DFT results

DFT-r2SCAN predicts that silicon segregated at the Ir(111)∥Ti(0001) coincidence interface (most stable site, one solute atom per 1.02 nm², matched at 16:13 surface cells, rotated by 13.9°, Ti strained by 2.7% and 2.7%) (remark: an idealized interface, with no sites tried inside the Ti; the interface's composition is only metastable; a lower structure may exist) has a shortest Si-Ir distance from the solute of 2.39 Å, a shortest Si-Ti distance from the solute of 2.47 Å, a Hirshfeld magnetic moment of the Si solute of 0.00 μB and a Voronoi volume of the Si solute of 13.1 Å³.